crystal  symmetry  system  functional  remark  result
zinc monoxide  -  vacancy–Ag complex (V_O–Ag_Zn), net spin moment: 1 μB for charge +2, 0 μB for charge +1  HISS  such values missed their lab check  relaxation energy (charge +2, from the geometry of charge +1) 0.94 eV; Huang Rhys factor (charge +2, from the geometry of charge +1) 57; effective phonon energy (charge +2, along the +2/+1 configuration coordinate) 13 meV; relaxation energy (charge +1, from the geometry of charge +2) 1.09 eV; Huang Rhys factor (charge +1, from the geometry of charge +2) 62; effective phonon energy (charge +1, along the +2/+1 configuration coordinate) 15 meV
gaseous MgH(tBu)  -  name: (tert-butyl)hydridomagnesium  binary-encounter-Bethe (BEB) theory on G0W0 levels//ωB97X-D3(BJ)  not checked against measurements  total electron-impact ionization cross section at 10 eV 0.450 Å²; total electron-impact ionization cross section at 12 eV 1.28 Å²; total electron-impact ionization cross section at 15 eV 3.32 Å²; total electron-impact ionization cross section at 20 eV 7.22 Å²; total electron-impact ionization cross section at 30 eV 12.2 Å²; total electron-impact ionization cross section at 50 eV 15.7 Å²
freestanding (111)-oriented HfO2 thin film 6 cation layers thick, cut from the ferroelectric orthorhombic Pca2_1 phase  -  bulk P ∥ c, 1×2 cell, 2 × [OH⁻(ads) on the +P face, H⁺(ads) on the −P face] + 2 La_Hf + 1 V_O per 90 Å² cell, central layers doped  r2SCAN+rVV10  not checked against measurements; sensitive to the arrangement of H; its sign can depend on which middle layer the dopants took  change on doping in the vacuum-level step (polarization's positive face minus polarization's negative face) -0.98 eV
monoclinic hafnium dioxide  P2_1/c  H–Nb complex (H_i–Nb_Hf), charge -1, spin 1/2, about C1 symmetry, nucleus: Hf with 7 O at 2.01 to 2.27 Å, 3.9 Å from the atom with the most spin  HSE  hardly checked against measurements for such a metal; the isotropic part lacks core polarization  isotropic ¹⁷⁷Hf hyperfine coupling a 5.77 MHz; axial ¹⁷⁷Hf hyperfine coupling b (A∥ = a + 2b) 0.37 MHz
aluminium nitride  -  O–Be complex (O_N–Be_Al), defect charge of 0  r²SCAN  such values missed their lab check, which had only other elements  initial-state Al 2p binding-energy shift from the perfect crystal (mean over 3 atoms 2.5 Å from the defect's centre) 0.38 eV; initial-state Al 2p binding-energy shift from the perfect crystal (mean over 2 atoms 3.6 Å from the defect's centre) -0.10 eV; initial-state Al 2p binding-energy shift from the perfect crystal (mean over 2 atoms 3.8 Å from the defect's centre) -0.09 eV
tungsten mononitride  Pm-3m  Re replacing W, chemical potentials bounded by the elemental phases or spontaneous vacancy formation, competing compounds not considered  optB86b-vdW on r2SCAN geometries  not checked against measurements  solution energy (W-rich, Re from bulk Re) 0.75 eV; solution energy (N-rich, Re from bulk Re) -0.34 eV
W diffusion along the [1-210] symmetric tilt boundary with a (10-11) boundary plane in hcp Ru  -  -  GGA-PBEsol  the same calculation in r2SCAN missed its lab check  activation energy including any defect formation (along [1-210]) 4.24 eV; activation energy including any defect formation (along [10-1-2]) 4.90 eV; activation energy in the easiest direction minus the bulk's -1.31 eV; activation energy in the easiest direction minus the bulk's, plus the segregation energy -1.55 eV
N2 interstitial in amorphous Ga-Zn oxide with a cation ratio of Ga:Zn = 2:1  -  mean for sites next to voids, Fermi energy at the conduction band edge, with respect to gaseous N2  HSE  a learned potential made the glass; not checked against measurements; without dispersion  formation energy (charge 0) 0.89 eV
the reaction SiH2SiH2* → 2 SiH2* on Si-terminated ZrSi2(021) (axes c < a < b)  -  -  r2SCAN+rVV10//rev-vdW-DF2  not checked against measurements  reaction energy (each species adsorbed separately) 0.21 eV
α-quartz SiO2(10-10) with 7.6 vicinal silanols per 100 Å²  -  etch step (*O)SiF3 + HCl(g) → *OH + SiClF3(g) (HCl breaking the last Si-O back bond; once the site has reacted with 2 HF), in-plane cell area of 1.31 nm²  HSE06-D3(BJ)//r2SCAN+rVV10 with a CCSD(T) cluster correction  r2SCAN+rVV10 missed its lab check on barriers; a higher saddle may lie on the way  activation barrier (from the adsorbed state) 1.57 eV; transition-state energy (relative to the separated reactants) 1.19 eV; reverse barrier (from the adsorbed products) 1.09 eV
2H-stacked MoTe2 (P63/mmc) in which silicon substitutes for 2.08% of the tellurium atoms (impurity density 5.4×10²⁰ cm⁻³)  -  layered bulk, periodic dopants (q = 0), undoped r2SCAN+rVV10 cell, w/o SOC  TASK on r2SCAN+rVV10 geometries  not checked against measurements  energy of the conduction valley at K relative to the band edge (undoped host) 0.027 eV; change on doping in the energy of the conduction valley at K relative to the band edge 0.010 eV; depth of the valence valley at K below the valence band edge (undoped host) 0.038 eV; change on doping in the depth of the valence valley at K below the valence band edge 0.014 eV
4H-carborundum  P6_3mc  Mg replacing C, 4H, Mg_C(k), q = 0, relaxed to an off-site Mg_i–V_C-like geometry  PBEsol (partly with r2SCAN force constants) + T-matrix  not checked against measurements; from a small supercell, whose images affect the defect strongly  lowest resonant phonon-scattering frequency (sharp or broad, from the scattering phase shifts) 5.3 THz
amorphous indium gallium zinc oxide with an atomic ratio of In:Ga:Zn = 1:1:4  -  O atom (bonded to 1 In, 1 Ga and 1 Zn; 2.79 Å from the defect) at interstitial H (charge -1; as a hydroxyl; nearest metals Ga at 2.5 Å, Zn at 2.6 Å, Zn at 2.6 Å, Zn at 2.9 Å and Ga at 2.9 Å)  r²SCAN  such values missed their lab check; a learned potential made the glass; it may ionize in a larger cell; metals trap two of the electrons, and in HSE06 such forms are almost never as stable as charge +1; the sign means little, as η is near 1  quadrupole coupling C_Q of ¹⁷O 3.46 MHz; field-gradient asymmetry η 0.91
one O atom on freestanding h-BN monolayer with a 4-atom nanopore (one N and its 3 nearest neighbours missing)  -  -  RPBE-D3(0) on r2SCAN+rVV10 geometries  r2SCAN+rVV10 missed the one such barrier measured; bonds of the sheet break open; partly strain, at r2SCAN+rVV10's lattice constant  energy relative to the free atom (at the transition state for passing through) -4.59 eV; energy relative to ½ O2 (at the transition state for passing through) -1.71 eV; energy relative to an adatom on the pristine sheet (at the transition state for passing through) -2.99 eV
zinc telluride  -  P–Al complex (P_Te–Al_Zn), charge 0, C3v symmetry, local vibrational mode: the highest of 6 found about its light atoms, shared by the defect's Al and P  r²SCAN  the defect has a further local mode, which wasn't calculated; further local modes may be missing  harmonic wavenumber 414 cm-1; harmonic wavenumber (64-site cell, one k-point) 415 cm-1
romarchite (tin(II) oxide)  -  Y–Na complex (Y_Sn–Na_Sn), charge 0, atom: O with 2 Sn at 2.15 to 2.16 Å, 1 Y at 2.16 Å and 1 Na at 2.34 Å, 2.2 Å from the defect  r²SCAN  -  Bader charge of O (ground state) -1.36 e; change in the Bader charge of O (from the perfect crystal) -0.04 e
the reaction HI* → H* + I* on Ni-terminated δ-Ni2Si(100) (axes b < a < c) precovered with 6.7 I per nm²  -  1.05 nm² cell  harmonic transition-state theory on RPBE//rev-vdW-DF2  the barrier may be too high, as the path starts above the reactants' lowest state; the saddle is mainly another motion than the bond's breaking; the reactant is unbound in this method, so this means little  log10 of the forward rate constant in s⁻¹ (200 °C) 9.9; log10 of the forward rate constant in s⁻¹ (300 °C) 10.4; log10 of the forward rate constant in s⁻¹ (400 °C) 10.7
ZrO2(001) (monoclinic, hydroxylated, bridging OH at 7.5 nm⁻²)  -  surface Zr atom (bonded to 6 O, and to Cl of the adsorbate; 1.1 Å below the adsorbate-free surface's top heavy atom) beside reacted SiMe3Cl (split into C3H9Si (on O) and Cl (on Zr)), surface coverage 0.93 nm⁻²  PBEsol ΔSCF on r2SCAN+rVV10 geometries  its lab check passed, but had no case like this; other products may be lower; less sure for a transition metal in a compound  core-level Zr 3d5/2 binding-energy shift (relative to the substrate's own line) -0.11 eV
amorphous InZnO_x (In/Zn = 1/5)  -  Zn atom (bonded to 4 O; 3.57 Å from the defect) (the higher in coupling of 2 such) at an O vacancy (charge 0; the missing O was bonded to 1 In and 3 Zn; nearest metals Zn at 1.7 Å, Zn at 1.7 Å, Zn at 1.7 Å, In at 2.5 Å and In at 3.4 Å)  HSE06 on r2SCAN geometries  such values missed their lab check; a learned potential made the glass  quadrupole coupling C_Q of ⁶⁷Zn 33.8 MHz
amorphous InZnO_x (In/Zn = 5/1)  -  H atom (neighbours In at 1.88 Å (which has 5 O), In at 1.94 Å (4 O); nearest O at 2.64 and 2.65 Å) at an O vacancy holding one H (charge +1; as H on metal; the missing O was bonded to 3 In; nearest metals In at 1.9 Å, In at 2.0 Å, In at 2.1 Å, Zn at 3.5 Å and In at 3.5 Å)  r²SCAN  such values missed their lab check, which had only other elements; a learned potential made the glass  quadrupole coupling C_Q of ²H 0.057 MHz; field-gradient asymmetry η 0.07
ordered In0.125Al0.875N  Cm  Nb replacing Al, alloy with ordered site occupancy, 4b crystallographic site with 4 adjacent nitrogen atoms, 1.90 Å away on average  r²SCAN  -  distance from the Nb atom to its nearest neighbour, N (charge +1) 1.99 Å; displacement of the Nb atom from the lattice site (charge +1) 0.13 Å; distance from the Nb atom to its nearest neighbour, N (charge 0) 2.08 Å; displacement of the Nb atom from the lattice site (charge 0) 0.25 Å
threefold-coordinated Ga atom with one dangling bond and three N neighbours, near the interface between SiO2 and the polar faces of Al0.25Ga0.75N  -  0.6 Å into the Al0.25Ga0.75N from interface 1, the metal face, (0001), of Al0.25Ga0.75N against SiO2, total charge 0, reaction: among the atoms of Ga• + H2S, a step that breaks Ga-O and S-H and forms Al-S, Ga-O and O-H  HISS  one path at one site in one model; not checked against measurements  energy of the initial state relative to the neutral dangling bond alone and H2S in the gas -0.41 eV; energy of the final state relative to the neutral dangling bond alone and H2S in the gas -0.49 eV
gas-phase abstraction from SiH2I2 by atomic fluorine to form SiHI2 and HF  -  -  PBE0-D3(BJ) on a saddle from the learned potential OrbMol-v2  not checked against measurements; DFT didn't confirm this saddle  transition-state electronic energy relative to the separated reactants (doublet path) -1.2 kJ/mol
indium monophosphide  -  vacancy–Se complex (V_In–Se_P), charge -1, spin 1/2, about Cs symmetry, nucleus: In with 4 P at 2.53 to 2.60 Å, 6.39 Å from the atom with the most spin, mean of 2 alike  DD-PBE0 on HSE06 geometries  the isotropic part lacks core polarization  isotropic ¹¹⁵In hyperfine coupling a 28.9 MHz; axial ¹¹⁵In hyperfine coupling b (A∥ = a + 2b) 4.18 MHz